First-principles data

LAK on r²SCAN geometries predicts that 4H-SiC (P63mc) with Be on 6.25% of the C sites (3.0×10²¹ cm⁻³) (periodic array of neutral dopants, site beside 4 Si (quasi-cubic), at the undoped r2SCAN lattice, site symmetry 3m, no spin-orbit coupling) (remark: not checked against measurements; another form is close in energy, and other methods may prefer it; the valence band edge is ill-defined) has a calculated Ē(third-lowest majority-spin in-gap impurity band) − E$_{VBM}$ of 1.42 eV, a calculated bottom of the third-lowest majority-spin impurity band in the gap (above the valence band edge) of 0.82 eV, a calculated top of the third-lowest majority-spin impurity band in the gap (above the valence band edge) of 2.12 eV, a filling of the third-lowest majority-spin impurity band in the gap of 33 %, a share on Be of the third-lowest majority-spin impurity band in the gap of 30 % and a share on Be's neighbors of the third-lowest majority-spin impurity band in the gap of 36 %.
TASK on r²SCAN geometries predicts that hexagonal SiC (4H, P6₃mc) with 3.0×10²¹ Mn atoms/cm³ occupying 6.25% of the C positions (q = 0 dopants repeated periodically, hexagonal site bonded to 4 Si, r2SCAN lattice constants of the undoped host, Cₛ site symmetry, spin-orbit omitted) (remark: not checked against measurements; another form is close in energy, and other methods may prefer it) has a calculated Ē(third-lowest majority-spin in-gap impurity band) − E$_{VBM}$ of 0.930 eV, a calculated bottom of the third-lowest majority-spin impurity band in the gap (above the valence band edge) of 0.64 eV, a calculated top of the third-lowest majority-spin impurity band in the gap (above the valence band edge) of 1.12 eV, a filling of the third-lowest majority-spin impurity band in the gap of 100 %, a share on Mn of the third-lowest majority-spin impurity band in the gap of 81 % and a share on Mn's neighbors of the third-lowest majority-spin impurity band in the gap of 6 %.